Computed values

HSE06-D3(BJ)//r2SCAN+rVV10 with a ωB97M-V cluster correction gives the etch step (*O)3SiF + HF(g) → (*O)2SiF2 + *OH (HF breaking the Si-O back bond, with a neighbouring group of the surface as the proton's relay) on SiO$_2$ (amorphous, free surface OH: 1.4 nm⁻²) (cleavage of the 1.63 Å bond of the Si initially coordinated by F at 1.58 Å and O at 1.63, 1.63 and 1.65 Å, cell area 1.45 nm²) (remark: r2SCAN+rVV10 missed its lab check on barriers; one patch of a glass that a learned potential made; one site of one small amorphous model; other bonds change too; the surface is metastable, as it has a lower form) a reaction barrier measured from the adsorbed initial state of 1.77 eV, a transition state energy E$_{TS}$ referenced to the free reactants of 1.21 eV and a reverse activation energy of 2.46 eV.